Computed values

When the splitting of surface-bound CoO into adsorbed cobalt and oxygen atoms on Co(0001) is calculated with optB88-vdW//rev-vdW-DF2 (remark: the same calculation in rev-vdW-DF2 missed its lab check; the saddle has no imaginary mode on a rigid slab), the barrier height from the adsorbed reactant to the transition state is 0.06 eV.
When the reaction O2* → 2 O* on Rh(111) precovered with 1.9 (Cp) per nm² (1.57 nm² cell) is calculated with RPBE//rev-vdW-DF2, the barrier height from the adsorbed reactant to the transition state is 0.09 eV and the reverse barrier height, E_b,rev, from products at infinite separation on the surface is 2.46 eV.
When the reaction Mo(NH2)* → Mo* + NH2* on Mo/N-terminated β-Mo2N(001) is calculated with RPBE//rev-vdW-DF2, the barrier height from the adsorbed reactant to the transition state is 0.79 eV.
When the elementary step Ti(NH)Br* → TiBr* + NH* on TiN(100) with mixed N/Ti termination is calculated with optB88-vdW//rev-vdW-DF2 (remark: the same calculation in rev-vdW-DF2 missed its lab check; the saddle has no imaginary mode on a rigid slab), the barrier height from the adsorbed reactant to the transition state is 2.55 eV.
When SiH4* dissociation to SiH3* + H* on (CH3)3CN/Mo(110) with 2.9 (CH3)3CN species/nm² (1.75 nm² cell) is calculated with optB88-vdW//rev-vdW-DF2 (remark: the same calculation in rev-vdW-DF2 missed its lab check on clean surfaces' barriers; it may split as it lands), the barrier height from the adsorbed reactant to the transition state is 0.19 eV.
We ran optB88-vdW//rev-vdW-DF2 on the reaction Al(Me-amd)I* → Al(Me-amd)* + I* on Al-terminated θ-CuAl2(001) (Me-amd: N,N'-dimethylacetamidinate) (remark: the same calculation in rev-vdW-DF2 missed its lab check) and found that its barrier height from the adsorbed reactant to the transition state is 0.53 eV.
When the reaction cyclo[C(CCH2)CHCH(O)CHCH]* → cyclo[C(CCH)CHCH(O)CHCH]* + H* on Ru(10-11) is calculated with optB88-vdW//rev-vdW-DF2 (remark: the same calculation in rev-vdW-DF2 missed its lab check), the barrier height from the adsorbed reactant to the transition state is 0.44 eV.
When the reaction SiCl2SiCl3* → SiCl3* + SiCl2* on Si-terminated tetragonal MoSi2(112) precovered with 3.2 CH per nm² (1.24 nm² cell) is calculated with RPBE//rev-vdW-DF2 (remark: the barrier may be too high, as the path starts above the reactants' lowest state; the surface itself rearranges), the barrier height from the adsorbed reactant to the transition state is 1.29 eV.
We ran RPBE//rev-vdW-DF2 on the reaction HfI3* → HfI2* + I* on Si-terminated HfSi(210) (axes b < c < a) and found that its barrier height from the adsorbed reactant to the transition state is 0.45 eV.
We ran rev-vdW-DF2 on the elementary step AlHCl* + * → AlCl* + H* on Ir(111) (remark: this method missed its lab check; a bond is so stretched that an adsorbate may be little more than its pieces) and found that its barrier height from the adsorbed reactant to the transition state is 0.16 eV.
When the elementary step SiH2* → SiH* + H* on the Si-terminated (210) surface of TiSi (cell with b < c < a) is calculated with rev-vdW-DF2 (remark: this method missed its lab check), the barrier height from the adsorbed reactant to the transition state is 0.61 eV.
When bond cleavage in Si3H8* yielding SiH3SiH2SiH2* and H* on the Ni/Si-terminated (111) facet of NiSi decorated with Si adatoms at 2.6 nm⁻² (1.16 nm² cell) is calculated with rev-vdW-DF2 (remark: this method missed its lab check on clean surfaces' barriers), the barrier height from the adsorbed reactant to the transition state is 0.43 eV, the reverse barrier height, E_b,rev, from products at infinite separation on the surface is 1.22 eV and the apparent activation energy relative to the gas-phase reactant is -0.09 eV.
When the surface reaction CCCHCHCC_ads → CCHCHCC_ads + C_ads at the Al/Ni-terminated (110) surface of NiAl is calculated with r²SCAN+rVV10//rev-vdW-DF2 (remark: the same calculation in rev-vdW-DF2 missed its lab check), the barrier height from the adsorbed reactant to the transition state is 1.88 eV.
We ran optB88-vdW//rev-vdW-DF2 on the reaction Al(CH3CH(CH2)CH3)(N(CH3)2)* → Al(CH3CH(CH2)CH3)* + N(CH3)2* on Al-terminated γ-TiAl(110) (remark: the same calculation in rev-vdW-DF2 missed its lab check) and found that its barrier height from the adsorbed reactant to the transition state is 0.75 eV.
When CH3NCCH2* → CH3NCCH* + H* on the Al-terminated RuAl(100) surface is calculated with rev-vdW-DF2 (remark: this method missed its lab check), the barrier height from the adsorbed reactant to the transition state is 1.49 eV and the apparent activation energy relative to the gas-phase reactant is -1.00 eV.
When SiBr3N(CH3)2* → N(CH3)2* + SiBr3* on Si-terminated TaSi2(10-12) is calculated with r²SCAN+rVV10//rev-vdW-DF2 (remark: the same calculation in rev-vdW-DF2 missed its lab check), the barrier height from the adsorbed reactant to the transition state is 1.18 eV and the apparent activation energy relative to the gas-phase reactant is 0.36 eV.
When the reaction Ta(CH3)2(NH3)Cl2* → Ta(CH3)2(NH2)Cl2* + H* on N-terminated ε-TaN(10-11) is calculated with r²SCAN+rVV10//rev-vdW-DF2 (remark: the same calculation in rev-vdW-DF2 missed its lab check; further bonds break past the saddle), the barrier height from the adsorbed reactant to the transition state is 1.00 eV.
When the elementary step CH3N(CH2)CH3* + * → CH3N(CH)CH3* + H* on Cu(111) is calculated with RPBE//rev-vdW-DF2, the barrier height from the adsorbed reactant to the transition state is 1.09 eV.
When the dissociation of Al(Me-amd)I* into AlI* and Me-amd* on Al/Rh-terminated RhAl(110) (Me-amd: N,N'-dimethylacetamidinate) is calculated with r²SCAN+rVV10//rev-vdW-DF2 (remark: the same calculation in rev-vdW-DF2 missed its lab check; a pose with a barely broken bond is lower; DFT didn't follow the whole path), the barrier height from the adsorbed reactant to the transition state is 0.70 eV.
We ran r²SCAN+rVV10//rev-vdW-DF2 on the dissociation of adsorbed HfNBr2 into adsorbed HfBr2 and N on Hf/N-terminated HfN(100) (remark: the same calculation in rev-vdW-DF2 missed its lab check; the program warned about an electronic state) and found that its barrier height from the adsorbed reactant to the transition state is 3.10 eV.
When the reaction AlCpI* → Al(Cp)* + I* on Al/Ir-terminated IrAl(110) is calculated with r²SCAN+rVV10//rev-vdW-DF2 (remark: the same calculation in rev-vdW-DF2 missed its lab check; the saddle has no imaginary mode on a rigid slab; close to its periodic image, so may depend on the cell's size), the barrier height from the adsorbed reactant to the transition state is 0.66 eV.
We ran RPBE//rev-vdW-DF2 on CH3C(CH2)(CH3)N* → CH3C(CH3)N* + CH2* on Al-terminated Al3Ta(110) and found that its barrier height from the adsorbed reactant to the transition state is 0.93 eV.
When the surface reaction CCC_ads → C2_ads + C_ads at the Co/Si-terminated (100) surface of CoSi is calculated with optB88-vdW//rev-vdW-DF2 (remark: the same calculation in rev-vdW-DF2 missed its lab check), the barrier height from the adsorbed reactant to the transition state is 1.28 eV.
When the reaction Ir(C2H4)(Cp)* → Ir(C2H4)* + (Cp)* on Si-terminated IrSi(011) (axes b < a < c) is calculated with r²SCAN+rVV10//rev-vdW-DF2 (remark: the same calculation in rev-vdW-DF2 missed its lab check), the barrier height from the adsorbed reactant to the transition state is 0.56 eV.